Simulation summary

formula, system, method, remark, thermochemical onset at 0 K [eV]
gas-phase dissociative electron attachment e⁻ + MoCl2(NCMe)2 → MoCl(NCMe)2⁻ + Cl, NCMe: acetonitrile, PBE0-D3(BJ)//ωB97X-D3(BJ), not checked against measurements, 1.57
the gas-phase dissociative electron attachment e⁻ + Co(CO)(NO)(py) → Co(NO)(py)⁻ (rearranged) + CO, py: pyridine, r2SCAN-D4//ωB97X-D3(BJ), not checked against measurements, 0.79
gas-phase ion-pair formation e⁻ + SbH(iPr)2 → Sb(iPr)2⁺ + H⁻ + e⁻, -, CCSD(T)//ωB97X-D3(BJ), not checked against measurements, 9.24
gas-phase ion-pair formation e⁻ + ScH(OiPr)2 → ScH(OiPr)⁺ + OiPr⁻ + e⁻, -, ωB97M-V//ωB97X-D3(BJ), not checked against measurements, 9.30
the gas-phase dissociative electron attachment e⁻ + Sn(NMe2)2 → Sn(NMe2)⁻ + NMe2, -, CCSD(T)//ωB97X-D3(BJ), not checked against measurements, 1.96
the gas-phase dissociative electron attachment e⁻ + TaCl3(OH) → TaCl2(OH)⁻ (rearranged) + Cl, -, r2SCAN-D4//ωB97X-D3(BJ), not checked against measurements, 3.54
the gas-phase dissociative electron attachment e⁻ + BMe3(NHMe2) → BMe2(NHMe2) + CH3⁻, -, CCSD(T)//ωB97X-D3(BJ), not checked against measurements, 4.04
the gas-phase dissociative ionization e⁻ + MnCp(CO)(N2) → Mn(CO)(N2)⁺ + Cp + 2 e⁻, -, r2SCAN-D4//ωB97X-D3(BJ), not checked against measurements; a ground state's spin is unsure, 10.33
gas-phase dissociative electron attachment e⁻ + V(NtBu)I3 → VI3⁻ + NtBu, -, r2SCAN-D4//ωB97X-D3(BJ), not checked against measurements; the double hybrid and the other functionals disagree, 1.21
gas-phase electron-impact dissociative ionization e + Te(CF3)2 → Te(CF3)⁺ + CF3 + 2e, -, CCSD(T)//ωB97X-D3(BJ), not checked against measurements, 11.37
dissociative electron attachment to gas-phase BCl2(NC4H8) forming NC4H8⁻ and BCl2, ligand: pyrrolidino, ωB97M-V//ωB97X-D3(BJ), not checked against measurements, 4.97
"ligand-cation channel of electron-impact ionization of AsH2(hmds) vapor, giving rearranged hmds⁺, neutral AsH2 and 2 e⁻", hmds: bis(trimethylsilyl)amido, PBE0-D3(BJ)//ωB97X-D3(BJ), not checked against measurements, 8.45
gas-phase dissociative electron attachment e⁻ + VH(vinyl)3 → VH(vinyl)2 + C2H3⁻, -, r2SCAN-D4//ωB97X-D3(BJ), not checked against measurements, 1.78
"gas-phase dissociative ionization of the NbCl5–pyridine complex to the pyridine radical cation, neutral NbCl5 and 2 electrons", py: pyridine, PBE0-D3(BJ)//ωB97X-D3(BJ), not checked against measurements, 10.06
gas-phase formation of a rearranged NiPr2⁺ ion via e⁻ + YCl2(NiPr2) → YCl2 + NiPr2⁺ + 2e⁻, -, ωB97M-V//ωB97X-D3(BJ), not checked against measurements, 8.56
gas-phase dissociative electron attachment e⁻ + Ru(vtms)(CO)3 → Ru(vtms)(CO)2⁻ + CO, vtms: vinyltrimethylsilane, r2SCAN-D4//ωB97X-D3(BJ), not checked against measurements, -0.01